Within LAK on r2SCAN geometries, an In atom (bonded to 6 O; 2.64 Å from the defect) at interstitial H (charge -1; as a hydroxyl; nearest metals In at 2.6 Å, In at 2.7 Å, In at 2.8 Å, In at 2.9 Å and In at 3.0 Å) in amorphous In2O3 (remark: such values missed their lab check, which had only other elements; a learned potential made the glass; metals trap two of the electrons, and in HSE06 such forms are almost never as stable as charge +1; includes a lasting rearrangement of the glass) is found to have a ¹¹⁵In NMR quadrupolar coupling parameter C_Q of 172 MHz.
Within r2SCAN+rVV10, tricarbonyl(trimethylenemethane)ruthenium adsorbed on a full inhibitor layer of (dimethylamino)trimethylsilane (bound by SiMe3(NMe2) + H* → SiC3H9* + C2H7N; 3.9 per nm²) on OH-terminated amorphous Ta2O5 (4.7 OH nm⁻²) (slab cell with a surface area of 1.27 nm²) (remark: not checked against measurements; one patch of a glass that a learned potential made; the slab has a lower form) is found to have a non-dissociative adsorption energy (negative if bound) of -0.54 eV.
an m-HfO2 (110) slab in vacuum (P21/c, 8 cation layers) (4 H2O adsorbed on each surface per 38 Å² cell) was studied in r2SCAN+rVV10 (remark: not checked against measurements), where its average metal–oxygen bond distance for surface O bonded to 3 cations equals 2.07 Å, its average Bader charge of 3-fold coordinated surface O equals -1.29 e, its avg. M–OH bond length (surface OH, bound to 1 cation) equals 2.13 Å, its average Bader charge on surface OH species coordinated to 1 metal atom equals -0.69 e, its avg. M–OH bond length (surface OH, bound to 2 cations) equals 2.15 Å and its average Bader charge of surface OH bonded to 2 cations equals -0.69 e.
the Na + Nb system (two neutral atoms in free space) (pair potential normalized to the Coulomb repulsion of the bare nuclei, lowest electronic state obtained) was studied in scalar-relativistic r2SCAN (remark: not checked against measurements), where its screening function of the repulsive pair potential at 0.5 Å equals 0.0711, its screening function of the repulsive pair potential at 0.6 Å equals 0.0473, its screening function of the repulsive pair potential at 0.7 Å equals 0.0320, its screening function of the repulsive pair potential at 0.8 Å equals 0.0227, its screening function of the repulsive pair potential at 0.9 Å equals 0.0168 and its screening function of the repulsive pair potential at 1 Å equals 0.0128.
the hydrolytic splitting of the B(OH)F-OSi(OH)3 cluster (borosilicate glass model) at its B-O linkage by H3O⁺ in acidic aqueous solution (with 3 extra explicit water molecules and 1 M etchant, via an associative route) was studied in LC-ωPBE-D3(BJ)/SMD//B3LYP-D4 (remark: this method missed its lab check; the change with temperature is unreliable; probably too high, as the hydronium must stay beside the bond), where its log10(k_Eyring/s⁻¹) per bond at 80 °C with 1 mol/L etchant equals 2.0 and its log10(k_Eyring/s⁻¹) per bond at 160 °C with 1 mol/L etchant equals 2.0.
The reaction Ca* + 2 H(Me2amd)(g) → Ca vacancy holding 2 H + Ca(Me2amd)2(g) (Me2amd = N,N'-dimethylacetamidinate) at a top Ca atom (originally bonded to 5 O) on clean CaO(100) (A = 1.37 nm² per surface cell) was studied in rev-vdW-DF2//r2SCAN+rVV10 (remark: r2SCAN+rVV10 missed its lab check on which materials etch), where its ΔE_rxn per atom removed (overall reaction) equals 1.26 eV.
A C atom (in a molecule with no bond to the surface; bonded to 3 H and C; one of 2 alike) of intact adsorbed 3-hexyne on α-cristobalite SiO2(101) with 4.9 single silanols per nm² (coverage 0.61 per nm²) was studied in r2SCAN+rVV10, where its bond length d(C-H) equals 1.09 Å, its length of the C–C bond equals 1.53 Å and its height above the topmost non-hydrogen atom of the adsorbate-free surface equals 1.8 Å.
RuO4 adsorbed on a full inhibitor layer of benzotriazole (bound by benzotriazole → C6H4N3* + ½ H2; 5.0 per nm²), less one molecule per cell, on bare TiN(100) (1.78 nm² cell, gas at 10 Pa) was studied in transition-state theory on r2SCAN+rVV10 (remark: not checked against measurements; it binds more strongly between the inhibitors; the adsorbed precursor is ionized, so this holds only at about one per cell; with estimated vibrations), where its log10 θeq of the intact molecule at 250 °C, neglecting reactions equals -5.5.
An O atom (bonded to 2 In and 1 Ga; 3.58 Å from the defect) at an O vacancy holding one H (charge +1; as H on metal; the missing O was bonded to 2 In and 1 Ga; nearest metals In at 2.1 Å, In at 2.1 Å, Ga at 2.8 Å, Zn at 3.7 Å and Ga at 3.9 Å) in amorphous In-Ga-Zn oxide (In:Ga:Zn = 2:1:1) was studied in LAK on r2SCAN geometries (remark: such values missed their lab check; a learned potential made the glass; includes a lasting rearrangement of the glass), where its C_Q (e²qQ/h) of ¹⁷O equals 5.19 MHz.
the gas-phase dissociative ionization e⁻ + SnMe3(GeH3) → SnMe3⁺ + GeH3 + 2 e⁻ was studied in r2SCAN-D4//ωB97X-D3(BJ) (remark: not checked against measurements), where its thermochemical onset at 0 K equals 9.04 eV.
single Cu atom on freestanding 1H-MoTe2 monolayer with an Te divacancy formed by removing the top and bottom Te atoms of one column (transition state for permeation through the layer) was studied in r2SCAN+rVV10, where its distance from the sheet's mid-plane equals 0.00 Å, its Bader effective charge of Cu, positive for electron loss equals -0.16 e, its m_Hirshfeld(Cu) equals 0.06 Bohr magnetons, its net spin moment equals 1 Bohr magnetons, its shortest Cu-Mo distance equals 2.40 Å and its shortest Cu-Te distance equals 2.69 Å.
Within rev-vdW-DF2//r2SCAN+rVV10, the etch step CHF3(g) → CHF2 (on 1 Pt) + F (on 1 Pt) (CHF3 breaking its C-F bond) on clean Pt(111) (A = 1.07 nm² per surface cell) (remark: not checked against measurements; its electronic state is in doubt) is found to have an E_ads of the reactant prior to reaction (more negative = stronger binding) of -0.18 eV and an energy change from the separated reactants to the product of 0.38 eV.